- CNTi2 (I4_1/amd), interstitial manganese (Mn_i) diffusion, an ordered alloy: r²SCAN QTAIM (Bader) net atomic charge of Mn at the saddle point 0.57 e, transition-state manganese magnetic moment 0.95 Bohr magnetons, relaxation volume ΔV_rel at the transition state 17.8 Å³, shortest Mn–N separation in the transition-state geometry 1.82 angstrom, shortest Mn–C separation in the transition-state geometry 1.86 angstrom, shortest Mn–Ti separation in the transition-state geometry 2.01 angstrom
- RhSi (Pnma), interstitial manganese (Mn_i) diffusion, axes b < a < c: r²SCAN QTAIM charge of Mn in the ground-state configuration 0.35 e, Mn magnetic moment in the lowest-energy configuration 2.88 Bohr magnetons, defect-induced volume change upon relaxation, lowest-energy state 16.7 Å³, nearest manganese-silicon separation in the lowest-energy state 2.21 angstrom, nearest manganese-rhodium separation in the lowest-energy state 2.47 angstrom
- CoSi2 (Fm-3m), decohesion at a (111) layer of manganese atoms substituting for cobalt, fluorite-type structure, 2.05 Mn per nm² or 1 per 4 primitive cells of the plane, neutral cell, cut between atomic planes 1.53 Å apart, with Si outermost on both sides, with Mn in the crystal before cleaving: r²SCAN QTAIM atomic charge q(Mn) -0.32 e, minimum Mn-Si distance 2.358 angstrom, magnetic moment on the Mn atom 1.91 Bohr magnetons, elongation along the sheet normal 0.03 angstrom